Relaxed structures from a DFT study of C on Se's site in Ge4Se3S (P-1)

They can include metastable forms and reference structures, such as a clean host or a free molecule. Learned potentials proposed many of the starting structures, and made any amorphous part.

A periodic cell (CGe32S8Se23), relaxed in r2SCAN+rVV10:
64
Lattice="-11.7588 0.0165 -0.0215 3.5389 -2.9523 -10.8487 -3.7098 -11.5476 0.0072" pbc="T T T"
Ge -4.742 -4.623 -9.772
Ge -5.994 -13.396 -9.481
Ge -1.108 -7.655 -9.468
Ge -7.039 -7.573 -9.528
Ge -9.34 -10.571 -9.357
Ge -3.458 -10.544 -9.408
Se -8.537 -13.706 -9.256
Ge 1.346 -4.806 -9.331
Se -5.996 -10.881 -9.23
Se -9.512 -7.994 -9.225
Se -3.608 -8.021 -9.228
Se -1.184 -5.129 -9.2
Se -7.176 -5.012 -9.238
Se -2.406 -13.824 -9.096
Se -0.069 -11.056 -9.087
Ge -11.627 -13.58 -8.796
S -4.137 -5.096 -7.182
S -8.935 -10.925 -7.003
S -3.018 -10.914 -7.021
Se -0.683 -7.974 -6.965
Se -6.594 -7.933 -7.03
S -9.956 -5.097 -6.998
Se -1.836 -2.175 -6.978
C -7.449 -2.374 -6.874
Ge -6.561 -10.511 -6.713
Ge -9.878 -7.5 -6.696
Ge -4.083 -7.463 -6.724
Ge -1.812 -4.746 -6.715
Ge -5.429 -1.924 -6.679
Ge -3.015 -13.32 -6.648
Ge -0.644 -10.508 -6.648
Ge -7.493 -4.452 -6.649
Ge -8.47 -1.556 -5.311
Ge -10.198 -9.756 -4.169
Ge -7.901 -6.895 -4.16
Ge -11.257 -3.985 -4.212
Ge -5.373 -3.972 -4.164
Ge -4.344 -9.768 -4.087
Ge -2.043 -6.992 -4.098
Ge -3.069 -1.122 -4.124
Se -10.032 -12.289 -3.985
S -8.867 -3.701 -4.001
Se -11.277 -6.538 -3.872
Se -5.362 -6.507 -3.852
Se -4.246 -12.294 -3.81
S -1.971 -9.385 -3.756
S -7.813 -9.316 -3.819
S -3.014 -3.564 -3.798
Se -10.732 -9.395 -1.66
Se -11.778 -3.595 -1.684
Se -5.944 -3.574 -1.685
Se -9.373 -0.723 -1.686
Se -4.865 -9.364 -1.578
Se -2.448 -6.477 -1.579
Se -8.328 -6.444 -1.648
Ge -8.477 -3.866 -1.602
Se -3.543 -0.669 -1.598
Ge -6.07 -1.045 -1.456
Ge -13.252 -9.8 -1.376
Ge -7.391 -9.688 -1.446
Ge -10.823 -6.85 -1.369
Ge -2.541 -3.933 -1.432
Ge -4.945 -6.84 -1.34
Ge -0.05 -1.074 -1.285
